Simulation summary

Compound  Space group  Theory  Result
Cu3Sc  Pm-3n, #223  r2SCAN  calculated bandgap 0.0 eV
BaK3Rb2Br6  C2/m, #12  r2SCAN+rVV10  imaginary part of the interband dielectric function at 0.5 eV 1.0; imaginary part of the interband dielectric function at 0.75 eV 0.41; imaginary part of the interband dielectric function at 1 eV 0.29; imaginary part of the interband dielectric function at 1.25 eV 0.49; imaginary part of the interband dielectric function at 1.5 eV 1.0; imaginary part of the interband dielectric function at 2 eV 0.56
Co5Cr  C2/m, #12  r2SCAN  Bader partial charge averaged over Cr sites 0.73 e; Bader partial charge averaged over Co sites -0.15 e
Bi2Tl4S5  Pnma, #62  r2SCAN+rVV10  distance to the convex hull 0.0 meV/atom; cohesion energy 3.21 eV atom⁻¹; crystallographic density D_x 7.75 g/cc; formation energy E_f calculated with spin–orbit coupling (SOC) -0.386 eV atom⁻¹
AgCa3O4  Cmmm, #65  r2SCAN  formation energy -2.4 eV atom⁻¹
La3AtO7  Cmcm, #63  r2SCAN shifted to the HSE06 gap + SOC  n (E ∥ a, λ = 589 nm) 2.45; refractive index at 589 nm for light polarized along b 2.46; refractive index n_c at 589 nm 2.67
LaCdPO  R-3m  r2SCAN  electron DOS effective mass 0.69 m_e; N_c at 300 K 1.5e+19 cm⁻³; energy of the next conduction band above the lowest one 0.37 eV; effective hole mass 0.62 m_e; valence-band density-of-states effective mass 1.4 m_e; hole effective density of states (Nv) at 300 K 4.2e+19 cm⁻³
SnNi5  C2/m, #12  r2SCAN  nearest-neighbour Ni–Ni distance 2.43 Å; minimum Ni–Sn interatomic distance 2.56 Å